Sn (100) contact to 1L-WS$_{2}$ by r2SCAN+rVV10 => energy per unit area to separate the interface into unrelaxed slabs 0.374 J/m2, monolayer–substrate separation 3.389 Å, contact work function 4.240 eV, VL shift on addition of the two-dimensional layer 0.225 eV